[PBEsol ΔSCF on r²SCAN+rVV10 geometries] Ru(0001)-(2×2) with 0.25 ML of O in hcp sites, Si atom (in HISi; bonded to H and I, and to O and Ru of the surface) of reacted SiH2I2 (split into HISi (on O and Ru), H (on Ru) and I (on Ru)), adsorption density 0.99 nm⁻² (remark: not checked against measurements; other products may be lower): ΔBE(Si 2p3/2) vs. Si bonded to 2 H and 2 I in SiH2I2(g) after adding Φ of the adsorbate-free surface = -2.57 eV
[r²SCAN ΔSCF on r²SCAN+rVV10 geometries] amorphous SiO2 with a surface Si-CH3 density of 4.1 nm⁻², Si atom (in a molecule with no bond to the surface; bonded to 3 O and C) of intact adsorbed Si(nPr)(OMe)3, adsorption density 0.69 nm⁻² (remark: not checked against measurements; one small patch, and a learned potential made the glass): core-level Si 2p3/2 binding-energy shift (relative to Si bonded to 3 O and C in gaseous Si(nPr)(OMe)3) = -0.70 eV, initial-state part of the Si 2p3/2 shift (relative to Si bonded to 3 O and C in gaseous Si(nPr)(OMe)3) = -0.08 eV, final-state (screening) part of the Si 2p3/2 shift (relative to Si bonded to 3 O and C in gaseous Si(nPr)(OMe)3) = -0.62 eV
[PBEsol ΔSCF on r²SCAN+rVV10 geometries] clean Ir(111) surface, Si atom (bonded to 2 H and 2 I) of intact adsorbed SiH2I2, adsorption density 0.98 nm⁻² (remark: not checked against measurements; at best metastable, as a reacted form is lower): ΔBE(Si 2p3/2) vs. Si bonded to 2 H and 2 I in SiH2I2(g) after adding Φ of the adsorbate-free surface = -1.42 eV
[HSE06 ΔSCF on r²SCAN+rVV10 geometries] hydroxylated α-Al2O3(0001) slab carrying 15.3 bridging OH groups per square nanometer of surface, Si atom (in C2H6Si; bonded to 2 C, and to 2 O of the surface) of the adsorbed product of the step O-H* + O-SiMe2(NMe2)* → (O)2SiMe2* + HNMe2 (earlier: SiMe2(NMe2)2 binds at O-H and loses NMe2 as HNMe2), adsorption density 0.73 nm⁻² (remark: not checked against measurements; the product may have lower forms): Si 2p3/2 core-level shift relative to Si bonded to 2 N and 2 C in gas-phase SiMe2(NMe2)2 = -0.77 eV
[r²SCAN ΔSCF on r²SCAN+rVV10 geometries] pristine (-111) facet of m-HfO2, Si atom (in Cl3Si; bonded to 3 Cl, and to O of the surface) of reacted SiCl4 (split into Cl3Si (on Hf and O) and Cl (on Hf)), adsorption density 0.76 nm⁻² (remark: not checked against measurements; other products may be lower): E_B(Si 2p3/2) − E_B(Si 2p3/2 of Si bonded to 4 Cl in gas-phase SiCl4) = -1.17 eV, initial-state term of ΔE_B(Si 2p3/2) relative to Si attached to 4 Cl in SiCl4 gas = -0.12 eV, final-state contribution to the Si 2p3/2 core-level shift relative to Si bonded to 4 Cl in gas-phase SiCl4 = -1.05 eV
[r²SCAN ΔSCF on r²SCAN+rVV10 geometries] (0001) surface of β-Si3N4 with NH2 and NH coverages of 6.0 and 6.0 nm⁻², Si atom (bonded to 3 Cl and Si, and to N of the surface) of intact adsorbed Si2Cl6, adsorption density 0.67 nm⁻² (remark: not checked against measurements): Si 2p3/2 core-level shift (CLS) from the line of Si with bonds to 3 Cl and to Si in gas-phase Si2Cl6 = -2.59 eV, initial-state Si 2p3/2 binding energy shift with respect to Si bound to 3 Cl and another Si in gaseous Si2Cl6 = -1.48 eV, final-state contribution to the Si 2p3/2 core-level shift relative to Si bonded to 3 Cl and Si in gas-phase Si2Cl6 = -1.11 eV
[r²SCAN ΔSCF on r²SCAN+rVV10 geometries] amorphous InGaZnO4 with 6.9 OH per nm², Si atom (bonded to 2 H and 2 Cl, and to O of the surface) of intact adsorbed SiH2Cl2, coverage 0.86 per nm² (remark: not checked against measurements; one small patch, and a learned potential made the glass; the surface is metastable, as it has a lower form; at best metastable, as a reacted form is lower): ΔBE(Si 2p3/2) vs. Si bonded to 2 H and 2 Cl in SiH2Cl2(g) = -1.74 eV, silicon 2p3/2 binding-energy shift due to initial-state effects, relative to Si bonded to 2 H and 2 Cl in an isolated SiH2Cl2 molecule = -0.45 eV, ΔBE_final(Si 2p3/2) (screening term, vs Si bonded to 2 H and 2 Cl in gas-phase SiH2Cl2) = -1.29 eV
[PBEsol ΔSCF on r²SCAN+rVV10 geometries] uncovered (111) face of CoSi2 with a terminal silicon–cobalt–silicon trilayer, Si atom (bonded to 2 H and 2 N, and to Co of the surface) of intact adsorbed SiH2(NEt2)2, adsorption density 0.91 nm⁻² (remark: not checked against measurements; partly dissociated, with a bond stretched by over 18%; at best metastable, as a reacted form is lower): core-level Si 2p3/2 binding-energy shift (relative to Si bonded to 2 H and 2 N in gaseous SiH2(NEt2)2, after adding the adsorbate-free surface's work function) = -0.94 eV